Computed values

1. Si0.5Ge0.5(100)-2×1 capped with one H per dimer atom, etch step (*Ge)2(*SiH)GeH + HF(g) → (*Ge)(*SiH)GeHF + *GeH (HF breaking the Ge-Ge back bond), 1.22 nm² surface cell: transition-state theory on ωB97M-V//r2SCAN+rVV10 (remark: r2SCAN+rVV10 missed its lab check on barriers; one random arrangement of the alloy) log10 r (r in s⁻¹ per free site) from the gas phase at 1 Torr, 25 °C -24.8, log10 r (r in s⁻¹ per free site) from the gas phase at 1 Torr, 250 °C -12.8, log10 r (r in s⁻¹ per free site) from the gas phase at 1 Torr, 600 °C -6.3, common logarithm of the elementary-step rate constant in s⁻¹ at 25 °C, referenced to the adsorbed state -18.9, common logarithm of the elementary-step rate constant in s⁻¹ at 250 °C, referenced to the adsorbed state -5.7
2. isolated neutral Li–Cr diatomic system, head-on impact, CM-frame energies, lowest electronic state obtained: scalar-relativistic Hartree-Fock (remark: not checked against measurements) r_min at 1000 eV 0.2577 angstrom, r_min at 3000 eV 0.1445 angstrom
3. aqueous half-reaction [Ru(OH)4(H2O)2] + e⁻ ⇌ [Ru(OH)4(H2O)2]⁻: ωB97M-V/SMD//B3LYP-D4 with no outer waters and a literature proton hydration energy (remark: this method missed its lab check; the method's mean absolute error on like measurements is 0.49 V) standard electrode potential vs SHE 0.13 V
4. (0001) surface of β-Si3N4 with 6.0 OH nm⁻² and 6.0 NH nm⁻², etch step (*N)2(*NH)SiF + HF(g) + H2O(g) → (*N)(*NH)SiF2 + *NH + H2O(g) (HF breaking the Si-N back bond (to *N), with H2O as the proton's relay), 1.50 nm² surface cell: rev-vdW-DF2//r2SCAN+rVV10 (remark: r2SCAN+rVV10 missed its lab check on barriers; the surface is metastable, as it has a lower form) activation energy from the adsorbed state 1.20 eV, transition-state energy vs. reactants at infinite separation 0.12 eV, E_a,rev (from the adsorbed products) 0.52 eV
5. gas-phase reaction IrCp(CO)2 + NH3 → Ir(NH2)(CO)2 + CpH: PBE0-D3(BJ) (remark: not checked against measurements; the saddle lies below the separated products; the barrier from the reactants' complex may be much higher) enthalpy of activation at 298 K (one step, relative to separated reactants) 109.7 kJ mol⁻¹, single-step activation entropy from isolated reactants at T = 298 K, p = 1 bar -154 J/(mol K)
6. monolayer MoS2, with one top S in 16 missing, etch step NF3(g) → F (on 2 Mo) + NF2 (near the surface, with no covalent bond to it) (NF3 breaking its N-F bond), 1.40 nm² cell: r2SCAN+rVV10 (remark: the path was followed in a higher electronic state) ZPE correction to the reaction energy (separated reactants → product) -0.03 eV
7. A-lanthanum(III) oxide, aluminum substituting for lanthanum, charge -1, spin 1/2, about Cs symmetry, nucleus: La with 7 O at 2.34 to 2.77 Å, 4.09 Å from the atom with the most spin, mean of 2 alike: DD-PBE0 on HSE06 geometries (remark: hardly checked against measurements for such a metal; the cell is far too small for this state; the orbital term is left out, and may be large; the isotropic part lacks core polarization) ¹³⁹La isotropic hyperfine coupling constant 13.1 MHz, lanthanum-139 axial hyperfine parameter b (with A∥ = a + 2b) -0.23 MHz
8. amorphous phase of In-Ga-Zn-O with 2:1:2 cation stoichiometry, O atom (bonded to 2 In, 1 Ga and 1 Zn; 2.36 Å from the defect) at interstitial H (charge -1; as a hydroxyl; nearest metals Zn at 2.5 Å, In at 2.6 Å, Ga at 2.6 Å, Zn at 2.6 Å and Zn at 2.7 Å): DFT (r2SCAN) (remark: not checked against measurements; a learned potential made the glass; it may ionize in a larger cell; metals trap two of the electrons, and in HSE06 such forms are almost never as stable as charge +1; without the cell's charged background, about 0.2 eV higher per unit of positive charge; with the core hole its sign may differ) O 1s BE shift (initial state only) vs. mean O BE of the defect-free film 0.20 eV, O 1s binding energy shift in the initial-state approximation, relative to the same atom without the defect -0.39 eV
9. gas-phase dissociative electron attachment e⁻ + InMe(OH) → In(OH) + CH3⁻: B2GP-PLYP-D3(BJ)//ωB97X-D3(BJ) (remark: not checked against measurements) reaction threshold energy from thermochemistry at 0 K 0.60 eV
10. ZrO2 (polar orthorhombic, No. 29) doped with Ga and Ta on 6.25% and 6.25% of the cation sites respectively, fully relaxed, single Zr28Ga2Ta2O64 SQS: DFT (r2SCAN) (remark: not checked against measurements) lattice parameter a 5.294 angstrom, lattice parameter b 5.042 angstrom, lattice parameter c 5.077 angstrom
11. CH3CH2O(ads) on PhEt/Ru(0001) (PhEt coverage 1.3 nm⁻²), 1.59 nm² cell, PhEt: ethylbenzene: optB88-vdW//rev-vdW-DF2 (remark: the same calculation in rev-vdW-DF2 missed its lab check on clean surfaces; the clean surface's cell may differ in width) weakening of adsorption relative to the clean surface (positive if weaker) 0.15 eV
12. anatase TiO2(101) covered with 10.3 F per nm², reaction Ti* + 4 F* + SiCl4(g) → Ti vacancy + TiF3Cl(g) + SiFCl3(g) at a top Ti atom (originally bonded to 4 O and 2 F), 1.16 nm² surface cell: HSE06-D3(BJ)//r2SCAN+rVV10 (remark: r2SCAN+rVV10 missed its lab check on which materials etch) overall ΔE per removed atom 3.37 eV